Simulation summary

RhSb₃S₈ (R3̄m) / r²SCAN+D3(BJ) / density of states within about 0.4 eV of the Fermi energy 0.403 states/eV per atom
Pd₃Sn₂S₂ (I2₁3), neutral vacant Sn site (Va_Sn), 28-atom simulation cell / DFT-PBEsol (remark: doubtful: this method may have relaxed the cell to another structure than the given one) / density of states within about 0.4 eV of the Fermi energy 0.397 states/eV per atom
Zr₆IrTe₂ (P6̄2m) / DFT-PBEsol / density of states within about 0.4 eV of the Fermi energy 0.703 states/eV per atom
Zr8C4O3 (C2/m), neutral C vacancy (site 1 of 3), 30-atom cell / DFT-HSE06 / density of states within about 0.4 eV of the Fermi energy 0.335 states/eV per atom
Ir₅Co₇ (Pmm2), neutral vacant Ir site (Va_Ir) (site 1 of 5), 48-atom simulation cell / r²SCAN+rVV10 / density of states within about 0.4 eV of the Fermi energy 0.899 states/eV per atom / spin polarization near the Fermi level -38.02 % / total spin magnetic moment of the cell 61.09 Bohr magnetons / max. atomic spin moment ms 2.065 Bohr magnetons
V2Mo2S4Te3Se (Pm) / r²SCAN+D3(BJ) / density of states within about 0.4 eV of the Fermi energy 0.270 states/eV per atom / spin polarization near the Fermi level -15.00 % / max. atomic spin moment ms 1.082 Bohr magnetons
La₃Pd (Pnma) / HISS / density of states within about 0.4 eV of the Fermi energy 0.938 states/eV per atom
La₂Y₂PtCu₃ (Pmm2) / DFT (LDA) / density of states within about 0.4 eV of the Fermi energy 0.884 states/eV per atom